{"formula": "Zr₄TiC₅", "sg": "I4/mmm, no. 139", "xc": "PET-OMat-S (machine-learned potential)", "formation energy per atom [eV/atom]": -0.86}
{"formula": "Ni₂GaSi (1 1 0) surface", "sg": "P4/mmm, no. 123", "case": "7.9 Å film", "xc": "MS-PBEl", "remark": "doubtful: it includes the strain energy of another functional's geometry", "specific surface energy [J m-2]": 1.15}
{"formula": "Ti₂MoSeTe₅", "sg": "Cm, no. 8", "xc": "r²SCAN+rVV10", "unit-cell edge length a [angstrom]": 6.287, "unit-cell edge length b [angstrom]": 10.90, "lattice constant c [angstrom]": 7.117, "density ρ [g/cm³]": 6.446, "average nearest-neighbour interatomic distance [angstrom]": 2.653, "average bond length from Mo to its 6 closest atoms [angstrom]": 2.703}
{"formula": "Bi₃Se₄", "sg": "R3̄m, no. 166", "xc": "HISS", "electronic DOS in a window of about ±0.4 eV centered on the Fermi energy [states/eV per atom]": 0.308}
{"formula": "CuNbO₃ (0 1 0) surface", "sg": "P1̄, no. 2", "case": "4.5 Å film", "xc": "HSE06 hybrid DFT", "remark": "doubtful: it includes the strain energy of another functional's geometry", "specific surface energy [J m-2]": 0.47}
{"formula": "Ni3Ti-type TiPt₃", "xc": "PET-OMat-S (machine-learned potential)", "formation energy per atom [eV/atom]": -0.87}
{"formula": "rhombohedral Sb", "sg": "R-3m", "case": "Ta substituting for Sb, 1 in 54", "xc": "r2SCAN meta-GGA", "electronic DOS in a window of about ±0.4 eV centered on the Fermi energy [states/eV per atom]": 0.259}
{"formula": "YNi4Sn6", "sg": "I-42m", "case": "(100) surface, 10.1 Å film", "xc": "optPBE-vdW", "E_vac − EF [eV]": 4.45}
{"formula": "NiSeO₃ (1 0 0) surface", "sg": "Pnma, no. 62", "case": "5.8 Å film", "xc": "HISS", "remark": "not the ground state", "ionization potential [eV]": 8.26}
{"formula": "Y₅IrZn₄", "sg": "P4/mmm, no. 123", "xc": "SevenNet-l3i5 (machine-learned potential)", "G_Hill [GPa]": 25.01, "modulus of elasticity (Hill average) [GPa]": 66.92, "elastic stiffness constant C11 [GPa]": 95.90, "elastic stiffness constant C12 [GPa]": 57.44, "elastic stiffness constant C13 [GPa]": 55.08, "elastic stiffness constant C33 [GPa]": 92.20}
{"formula": "PbFCl-type CaHCl", "case": "bromine-on-chlorine substitution (BrCl), 1 in 16", "xc": "r²SCAN+D3(BJ)-ATM", "substitutional energy [eV]": 0.57}
{"formula": "MnCu₄Sn", "sg": "Cm, no. 8", "case": "neutral tin-site vacancy (VSn), 36-atom cell", "xc": "DFT (PBEsol)", "electronic DOS in a window of about ±0.4 eV centered on the Fermi energy [states/eV per atom]": 0.380, "DOS spin polarization near EF [%]": -2.82, "total magnetic moment per cell [μ_B]": 0.302, "maximum local spin moment [μ_B]": 4.025}